Computed values

When W2Mo2Se3Te5 (space group P3m1) (+2.25% shear strain between [1-100] and [0001]) is calculated with rev-vdW-DF2 (remark: doubtful), the mean electron mass is 0.57 m_e.

When Hf2SnSiO8 (space group I-4m2) (+3% biaxial strain in the (001) plane) is calculated with LDA, the mean electron mass is 0.57 m_e.

When La2PbS4 (space group I-42d, no. 122) (+1.5% [110] uniaxial strain) is calculated with PBE (remark: doubtful), the mean electron mass is 0.53 m_e.

We ran LDA on a 2D sheet of Pb2SeTe and found that its mean electron mass is 0.15 m_e.

When MoS8W3 (space group P-6m2, no. 187) is calculated with PBE+D3(BJ), the mean electron mass is 0.56 m_e.

When HfO8Ti2Zr (space group C2/m, no. 12) (under biaxial strain of -0.5% in the (100) plane) is calculated with LAK, the mean electron mass is 0.99 m_e.

We ran PBEsol on zirconium carbide (ZrC) (space group P63mc, no. 186) and found that its mean electron mass is 0.35 m_e.

When GaIn3S4 (space group P3m1, no. 156) (in the unit cell of In3GaSe4) is calculated with PBEsol+D3, the mean electron mass is 0.15 m_e.

We ran PW91 on lanthanum yttrium oxide (LaYO3) (space group R-3c, no. 167) (remark: doubtful) and found that its mean electron mass is 0.61 m_e.

When Ta3SbN4O4 (space group Cm) is calculated with rSCAN (remark: doubtful), the mean electron mass is 0.95 m_e.

When Al3GaN4 (space group Pm, no. 6) (applied [100]–[010] shear of +2.4%) is calculated with r²SCAN, the mean electron mass is 0.29 m_e.

When cubic barium stannate (space group Pm-3m, no. 221) (-0.5% [001] uniaxial strain) is calculated with PBEsol, the mean electron mass is 0.16 m_e. Experimentally, BaSnO3 (Pm-3m) has an electron mass of 0.4 m_e (film, 298 K, La-doped, epitaxial on (001) SrTiO3, from thermopower vs carrier density).

We ran PBEsol on AlInN3Sc (space group Cm, no. 8) (under biaxial strain of -2.4% in the (001) plane) and found that its mean electron mass is 0.44 m_e.

When cesium strontium bromide (CsSrBr3) (space group Cm, no. 8) is calculated with PBEsol, the mean electron mass is 0.36 m_e.

When Li2MoO6Ti (space group R3, no. 146) (under biaxial strain of +1.5% in the (11-20) plane) is calculated with PBE (remark: doubtful), the mean electron mass is 1.78 m_e.

When MgO6Si2Zn (space group C2/c, no. 15) (applied [100]–[010] shear of +2.25%) is calculated with PBE, the mean electron mass is 0.47 m_e.

We ran optB88-vdW on Hf2S6Zr (space group P-3m1, no. 164) (applied [11-20]–[1-100] shear of +4.5%) and found that its mean electron mass is 0.56 m_e.

When GaInSe2 (space group P3m1, no. 156) (under biaxial strain of -0.75% in the (0001) plane) is calculated with PBE+D3(BJ), the mean electron mass is 0.10 m_e.

We ran LDA on a 2D sheet of Br8Cd3Zn (in the unit cell of Cd3ZnCl8) (remark: doubtful) and found that its mean electron mass is 0.32 m_e.

When MgO4Zn3 (space group P3m1, no. 156) is calculated with PBE, the mean electron mass is 0.20 m_e.

We ran r2SCAN+D3(BJ) on In4SSe2Te (space group P3m1, no. 156) and found that its mean electron mass is 0.11 m_e.

We ran r²SCAN on Cd3F2Br4 (space group I4/mmm) and found that its mean electron mass is 0.29 m_e.

We ran rVV10 on cubic calcium hafnate and found that its mean electron mass is 0.38 m_e.

We ran GLLB-SC on GeSi2C3 (space group P63mc) and found that its mean electron mass is 0.47 m_e.